formula & space group & case & theory & remark & result \\
\hline
titanium platinum carbide (Ti$_{3}$PtC$_{2}$) & P6$_{3}$/mmc & point defect N$_\text{C}$, substituted fraction x = 1/16 & r2SCAN+D3(BJ)+SOC & - & density of states within about 0.4 eV of the Fermi energy 0.507 states/eV per atom \\
Sn3ZnO4 & Amm2 & sheet, 1 layer & BEEF-vdW & doubtful & ionization potential 5.13 eV \\
TiSn$_{4}$S$_{5}$Se$_{5}$ & Cm & - & HSE06+D3(BJ) & - & calculated direct gap E$_{g}$,dir 1.250 eV; m$_{h}$* (harmonic average over directions) 0.471 m_0 \\
MnGa2S3Te & P1 & Zn substituting for Ga (site 1 of 2), 1 in 10 & r²SCAN & - & net spin magnetization integrated over the cell 24 μ_B; maximum local spin moment 4.336 μ_B \\
intermetallic Mg$_{14}$InSn & P4/mmm & point defect Ga$_\text{Mg}$ (site 2 of 5), substituted fraction x = 1/28 & HSE & - & energy of substitution -0.30 eV \\
intermetallic RuCu$_{8}$Al$_{3}$ & P3m1 & - & GGA-PBEsol & - & density of states within about 0.4 eV of the Fermi energy 0.371 states/eV per atom \\
gallium aluminum arsenide (GaAl$_{6}$As$_{7}$) & R3 & point defect Si$_\text{As}$ (site 1 of 3), substituted fraction x = 1/28 & DFT-LDA & - & calculated maximum gap around the Fermi energy 1.208 eV; calculated HOMO-LUMO energy gap ΔE$_{HL}$ 0.000 eV \\
titanium selenide (Ti$_{3}$Se$_{4}$) & P6$_{3}$/m & point defect N$_\text{Se}$ (6-fold site), substituted fraction x = 1/16 & BEEF-vdW & doubtful: it includes the strain energy of another functional's geometry & energy of substitution 0.67 eV \\
barium strontium gold oxide (BaSr$_{4}$Au$_{2}$O$_{8}$) & I4/mmm & - & PBEsol+D3(BJ) & - & m$_{h}$* (harmonic average over directions) 1.500 m_0 \\
Ca2Pd6As3 & P-62m & (10-10) surface, 18.9 Å film & rev-vdW-DF2 & - & calculated E$_{gap}$ 0.00 eV \\
CrB-type NdPt & - & (100)-oriented surface, 5.8 Å thick & GGA-PBEsol & - & net magnetization 1.74 μ_B/atom \\
HfSn3O8 & Cm & In substituting for Sn (site 1 of 3), 1 in 9 & r2SCAN+D3(BJ) & - & net spin magnetization integrated over the cell 1 μ_B; maximum local spin moment 0.528 μ_B \\
Y2CoNiO6 & R-3 & - & AK13 & - & maximum local spin moment 1.483 μ_B \\
Ga13Pb2Al10N25 & P1 & close pair & GGA-PBEsol & - & defect–defect interaction energy (negative if attractive) -0.385 eV \\
intermetallic Ag$_{5}$InSn & C2/c & neutral point defect Sn$_\text{In}$, 28 atoms per supercell & r²SCAN & - & average nearest-neighbor outward relaxation at the defect site 0.016 Å; maximum host-atom displacement 0.038 Å \\
BeZnGe2As4 & I-4 & - & GAM & - & m$_{h}$* (harmonic average over directions) 0.102 m_0 \\